Calculated properties

Within r2SCAN+rVV10, AuAgBaGeSe₄ (C2) (temp. 300 K) is found to have a median speed (heat carriers along the worst direction) of 0.82 km/s and a median lifetime (heat carriers along the worst direction) of 6.2 ps. Within r2SCAN+rVV10, MnSbSe₄ (C2/m) (temp. 600 K) is found to have a median speed (heat carriers along the best direction) of 1.8 km/s and a median lifetime (heat carriers along the best direction) of 7.6 ps. Mo₂MnO₈ (P1̄) (temp. 300 K) was studied in r2SCAN+U+rVV10, where its median speed (heat carriers along the best direction) equals 3.2 km/s and its median lifetime (heat carriers along the best direction) equals 14 ps. Within r2SCAN+U, MnVF4 (Cmmm) (at 300 K) is found to have a median speed (heat carriers along the worst direction) of 2.2 km/s and a median lifetime (heat carriers along the worst direction) of 5.6 ps. Within r2SCAN+rVV10, MgSb₂Te₄ (R3̄m) (temp. 300 K) is found to have a median speed (heat carriers along the best direction) of 1.1 km/s and a median lifetime (heat carriers along the best direction) of 8.7 ps. Y₂TlCsS₄ (P6̄m2) (temp. 600 K) was studied in r2SCAN+rVV10, where its median speed (heat carriers along the worst direction) equals 2.2 km/s and its median lifetime (heat carriers along the worst direction) equals 20 ps. Within r2SCAN, BaSiTeO₆ (P312) (temp. 300 K) is found to have a median speed (heat carriers along the best direction) of 2.2 km/s and a median lifetime (heat carriers along the best direction) of 10 ps. Within r2SCAN, YAu₂S₄O₁₆ (C2/m) (temp. 300 K) is found to have a median speed (heat carriers along the worst direction) of 1.5 km/s and a median lifetime (heat carriers along the worst direction) of 7.0 ps. Within r2SCAN, Al₃LiCs₂F₁₂ (R3̄m) (temp. 300 K) is found to have a median speed (heat carriers along the worst direction) of 1.3 km/s and a median lifetime (heat carriers along the worst direction) of 3.6 ps. Within r2SCAN+rVV10, β-vanadium pentoxide (P2₁/m) (temp. 300 K) is found to have a median speed (heat carriers along the worst direction) of 2.1 km/s and a median lifetime (heat carriers along the worst direction) of 25 ps. Within r2SCAN, Mg₂GaO₅B (Pbam) (temp. 300 K) is found to have a median speed (heat carriers along the best direction) of 3.9 km/s and a median lifetime (heat carriers along the best direction) of 3.8 ps. Within r2SCAN, ordered Mg₀.₅Hg₀.₅S (R3m) (temp. 300 K) is found to have a median speed (heat carriers along the best direction) of 2.4 km/s and a median lifetime (heat carriers along the best direction) of 4.0 ps. Within r2SCAN, TiNaKO₃ (C2/c) (temp. 300 K) is found to have a median speed (heat carriers along the best direction) of 2.9 km/s and a median lifetime (heat carriers along the best direction) of 2.9 ps. Within r2SCAN+rVV10, Rh2Te2IBr (Cm) (at 300 K) is found to have a median speed (heat carriers along the best direction) of 1.6 km/s and a median lifetime (heat carriers along the best direction) of 17 ps. Within r2SCAN+rVV10, SnAu₂Cs₂S₄ (Fddd) (temp. 300 K) is found to have a median speed (heat carriers along the worst direction) of 0.96 km/s and a median lifetime (heat carriers along the worst direction) of 32 ps. Within r2SCAN, PtCa₂O₄ (Cmmm) (temp. 300 K) is found to have a median speed (heat carriers along the worst direction) of 2.2 km/s and a median lifetime (heat carriers along the worst direction) of 23 ps. WZnN₂ (P6₃mc) (temp. 600 K) was studied in r2SCAN, where its median speed (heat carriers along the best direction) equals 2.6 km/s and its median lifetime (heat carriers along the best direction) equals 4.6 ps. zirconium triselenide (P2₁/m) (temp. 300 K) was studied in r2SCAN+rVV10, where its median speed (heat carriers along the worst direction) equals 1.5 km/s and its median lifetime (heat carriers along the worst direction) equals 60 ps. ZrAsO₄ (Cm) (temp. 300 K) was studied in r2SCAN, where its median speed (heat carriers along the best direction) equals 2.3 km/s and its median lifetime (heat carriers along the best direction) equals 6.6 ps. Within r2SCAN, Al₅As₃S₃ (Pmm2) (temp. 300 K) is found to have a median speed (heat carriers along the best direction) of 2.5 km/s and a median lifetime (heat carriers along the best direction) of 49 ps. vanadyl arsenate (P2₁/c) (temp. 600 K) was studied in r2SCAN+rVV10, where its median speed (heat carriers along the worst direction) equals 2.1 km/s and its median lifetime (heat carriers along the worst direction) equals 6.5 ps. Within r2SCAN+rVV10, ordered WSe₀.₅S₁.₅ (Pm) (temp. 600 K) is found to have a median speed (heat carriers along the best direction) of 2.6 km/s and a median lifetime (heat carriers along the best direction) of 25 ps. Within r2SCAN+rVV10, PtGeSeS₂ (C2/m) (temp. 600 K) is found to have a median speed (heat carriers along the worst direction) of 0.92 km/s and a median lifetime (heat carriers along the worst direction) of 28 ps. Pt₂Sr₃O₆ (C2/c) (temp. 300 K) was studied in r2SCAN, where its median speed (heat carriers along the best direction) equals 1.8 km/s and its median lifetime (heat carriers along the best direction) equals 9.6 ps. ordered LaTe₂Se₀.₅S₀.₅ (Amm2) (temp. 600 K) was studied in r2SCAN+rVV10, where its median speed (heat carriers along the worst direction) equals 1.5 km/s and its median lifetime (heat carriers along the worst direction) equals 19 ps. lanthanum iodide (Cmcm) (temp. 300 K) was studied in r2SCAN+rVV10, where its median speed (heat carriers along the worst direction) equals 0.89 km/s and its median lifetime (heat carriers along the worst direction) equals 27 ps. GaSO₄F (C2/c) (temp. 300 K) was studied in r2SCAN, where its median speed (heat carriers along the worst direction) equals 2.0 km/s and its median lifetime (heat carriers along the worst direction) equals 4.9 ps. Within r2SCAN+rVV10, BaGd2Se4 (Pnma) (at 600 K) is found to have a median speed (heat carriers along the worst direction) of 1.2 km/s and a median lifetime (heat carriers along the worst direction) of 8.3 ps. Within r2SCAN, BaH₂SiP₄O₁₄ (P1̄) (temp. 300 K) is found to have a median speed (heat carriers along the best direction) of 2.0 km/s and a median lifetime (heat carriers along the best direction) of 2.1 ps. Within r2SCAN+rVV10, BiScS2 (P1) (at 300 K) is found to have a median speed (heat carriers along the worst direction) of 1.5 km/s and a median lifetime (heat carriers along the worst direction) of 3.8 ps. AuAsS (Pca2₁) (temp. 300 K) was studied in r2SCAN+rVV10, where its median speed (heat carriers along the worst direction) equals 0.97 km/s and its median lifetime (heat carriers along the worst direction) equals 76 ps. Within r2SCAN+U, MnBa₂O₄ (I4/mmm) (temp. 600 K) is found to have a median speed (heat carriers along the best direction) of 2.1 km/s and a median lifetime (heat carriers along the best direction) of 2.4 ps.